B20 manganese monogermanide, (001)-oriented surface, 7.1 Å thick
functional: DFT (PBEsol)
mean density of states in a window of roughly ±0.2 eV centred on EF: 0.703 states/eV per atom
degree of spin polarisation around EF: -13.01 %
maximum local spin moment: 3.141 μB

monoclinic ordered Ga0.6Al0.4N (Cm, monoclinic), cadmium on the aluminum site (Cd_Al) (site 1 of 2), 1 of 6 replaced
functional: PET-OMat-S (machine-learned potential)
ΔE_sub: 5.19 eV